First-principles data

According to DFT (PBEsol), FeNiB (Fmmm, orthorhombic) has a magnetization M of 0.54 Bohr magnetons per atom. Experiment gives K2TaCl6 (phase not stated) a density of 3.017 g/cm³. At the DFT (PBE) level, K2TaCl6 (I4/mmm, tetragonal) shows an a of 7.133 angstrom, a unit-cell edge length c of 10.09 angstrom, a theoretical density of 3.051 g/cm3, an average nearest-neighbor distance of 2.672 angstrom and a mean nearest-neighbour (NN) distance of potassium for a coordination number of 12 of 3.569 angstrom. According to DFT (PBEsol), the C14 Mg2Y (10-10) surface (P6_3/mmc, hexagonal) (5.2 Å film) has an average nearest-neighbor distance of 3.059 angstrom, a separation of the film's two opposite outermost atomic planes of 3.753 angstrom and a minimum interatomic distance of 2.884 angstrom. According to DFT (PBEsol), the rock-salt ScSe (001) surface (Fm-3m, cubic) (21.6 Å film) has a calculated VBM–CBM gap of 0.00 eV. According to DFT-LDA, silicon on the aluminum site (Si_Al) in a sheet of AlCl3 (1 in 8) has a total magnetic moment per cell of 1 Bohr magnetons and a maximum site-projected spin moment of 0.281 Bohr magnetons. At the PET-OMat-S (machine-learned potential) level, a neutral As-on-Ag antisite in Ca3Ag3PAs2 (P3) (27-atom cell, from the pure elements) shows an E_f of 1.18 eV. At the revPBE level, the PdNiSi2 (100) surface (Pmn2_1, orthorhombic) (5.1 Å film) (remark: doubtful) shows an electronic density of states near the Fermi level (within about 0.2 eV) of 0.377 states/eV per atom. At the DFT (PBE) level, oxygen on the fluorine site (O_F) in CrF2 (P2_1/c, monoclinic) (under -1.2% of biaxial strain in the (100) plane, 12.5% O) shows a total magnetic moment per cell of 15 Bohr magnetons and a maximum site-projected spin moment of 4.008 Bohr magnetons. According to PW91, a sheet of BAs (P3m1) (3 layers) (remark: doubtful) has a direction-averaged hole mass mh (harmonic mean) of 0.144 m0. According to r2SCAN meta-GGA, the ScCoSi (010) surface (Pnma, orthorhombic) (5.9 Å film) has a work function φ of 4.07 eV. According to DFT (PBE), a (100)-oriented surface of lautite (CuAsS) (22.9 Å film) has an electron affinity χ of 4.31 eV. According to DFT (PBEsol), a neutral vacancy on the carbon sublattice (V_C) in Mo2GaC MAX phase (32-atom cell) has an electronic density of states near the Fermi level (within about 0.4 eV) of 0.529 states/eV per atom.